The reaction Si-C + H2O → Si-OH + H-C of one molecule with one Si-C bond in hydrogenated amorphous silicon carbide (a-SiC:H, 42 at.% H, Si40C44H60 cell) (for a representative 1.86 Å bond between the Si under attack (bound to 1 H, 3 C) and the leaving-group C (bound to 4 Si, at 95°, 104° and 109° to the bond)) was studied in transition-state theory on r2SCAN+rVV10 (remark: not checked against measurements; the glass is a bond-switching model; no tunnelling or back reaction), where its log10 of the prefactor in s⁻¹ (including the zero-point term, 900 °C) equals 12.3.